Calculated properties

r2SCAN run on NbNi₄P₁₆(001) surface (C2/c, No. 15), terminated by P over P and NiP finished: surface energy σ = 0.90 J m⁻²